Simulation summary

formula; symmetry; theory; average distance from the Be site to its 4 nearest neighbors [Å]
monoclinic BeCdHg4Te8Zn2; Cm; DFT (r2SCAN); 2.544